Simulation summary

r2SCAN meta-GGA gives a dangling bond of Si3≡Si• type near the Si(001)/HfO$_2$ interface (0.7 Å into the Si from interface 2, the lower (001) face of Si against HfO2, total charge 0, reaction: Si• + H2S → Si-SH + H) (remark: one path at one site in one model; the released atom ends up bonded, not free; not checked against measurements) a final-state energy, E$_{FS}$, with the bare neutral dangling bond and H$_2$S in the gas phase as the energy zero of -0.57 eV.